Calculated properties

At the DFT (r2SCAN) level, intermetallic RbFe₂Bi₂ (I4/mmm) (spins alternating (001) planes) shows a density of states within about 0.4 eV of the Fermi energy of 0.464 states/eV per atom and a largest single-site spin moment (m_max) of 2.728 Bohr magnetons.
According to DFT-PBEsol, InAlO₃ (indium aluminum oxide) (P6₃/mmc) has a calculated lowest direct bandgap of 2.595 eV.
At the hybrid DFT (HSE06) level, zinc-blende GaAs (F-43m) (+4.5% uniaxial strain along [110]) shows a calculated lowest direct bandgap of 0.681 eV. When unstrained GaAs (F-43m) is measured, the band gap is 1.35 eV (direct).
According to DFT-PBE, ordered Mg₀.₅Zn₀.₅O (P3m1) (+3.6% biaxial strain in the (0001) plane) has a (0001) out-of-plane strain of -4.625 %.
At the DFT-PBE level, an atomically thin sheet of BiMnSbTe₄ shows a calculated energy gap of 0.54 eV.
At the HSE06@PBE level, ordered Sn₀.₅Si₀.₅O₂ (P2₁/c) (+2.4% biaxial strain in the (001) plane, other dimensions held) shows a calculated lowest direct bandgap of 3.558 eV.
At the DFT (r2SCAN) level, KCr₁₁O₁₇ (potassium chromium oxide) (R3m) shows a net spin moment of 1.14 μB/atom.
At the MACE-MPA-0 (machine-learned potential) level, HfZr3O8 (C222) (+1.5% biaxial strain in the (001) plane) shows a total energy per atom referenced to zero strain of 3.584 meV/atom and a mean in-plane stress (negative in compression) of 2.559 GPa.